First-principles data

We ran PBEsol on Au3In4Bi3(11-20) surface [P3m1, #156] (t_film = 4.4 Å) and found that its E_vac − E_F is 4.10 eV.

When a gallium-for-copper substitution in Rb2CuCl2Br2 [P2_1/c, #14] (1 of 4 replaced) is calculated with r2SCAN (remark: doubtful), the total spin magnetic moment of the cell is 2 μB and the maximum local spin moment is 0.413 μB.

When a neutral carbon interstitial in Ga5AlSn [P4/mmm, #123] (vs. pure elements, 28 atoms/cell) is calculated with LDA (remark: doubtful: it includes the strain energy of another functional's geometry), the E_form is 4.59 eV.

We ran HSE06 on the (100) surface of CaZn2AlSi [I-4m2] (4.0 Å film) (remark: doubtful: it includes the strain energy of another functional's geometry) and found that its surface energy per unit area is 0.90 J/m².

When LaY5Bi6(010) surface [C2/m, #12] (t_film = 20.0 Å) is calculated with r2SCAN+SOC, the E_vac − E_F is 3.73 eV.

We ran PBEsol on LaNiGe2(001) surface [Cmcm, #63] (t_film = 6.3 Å) and found that its N(E) within ~0.2 eV of E_F is 0.858 states/eV per atom.

We ran PBEsol on a lutetium-for-tantalum substitution in wolframite-type scandium tantalate (1 of 4 replaced) and found that its substitutional energy is 4.13 eV.

When Ca2NiN2 [I4/mmm, #139] is calculated with r2SCAN+rVV10, the maximum local spin moment is 1.121 μB.